Simulation summary

LAK run on ordered Mo0.5W0.5Pt4 [P4/m, tetragonal] finished: volume per atom = 15.8 Å^3/atom
r2SCAN+SOC run on GeSiC [P3m1, trigonal] finished: volume per atom = 14.0 Å^3/atom
LDA run on NiAl2 [Fm-3m] finished: volume per atom = 14.5 Å^3/atom
r2SCAN run on PbTe2 [I4/mcm, tetragonal] finished: volume per atom = 33.8 Å^3/atom